Computed values

Q: What does r2SCAN on rescaled RPBE geometries give for one sulfur atom captured by a single vacancy in Co [Fm-3m] (ferromagnetic, S with 12 Co neighbors) (remark: not checked against measurements; it has a very soft mode at the vacancy, so its vibrations are rough; this functional tends to overestimate metals' moments)?
A: The vacancy trapping energy of interstitial sulfur (ZPE from RPBE, positive if trapping is favorable) is 3.62 eV.

Task: estimate the PBEsol on rescaled r2SCAN geometries result for S at a vacancy trap on the Ni sublattice of Ni2Si [Pnma] (most stable of the nonequivalent Ni vacancy sites, S neighboring 8 Ni, one Si displaced from its regular site to a lattice site of Ni) (remark: not checked against measurements; the small cell strains the interstitial, raising its energy; includes the vacancy's move to another kind of site).
Answer: E_b of interstitial S to the vacancy (no ZPE, E_b > 0 for attraction) 2.49 eV and S–vacancy binding energy (relative to interstitial S, positive for attraction, with r2SCAN ZPE correction) 2.50 eV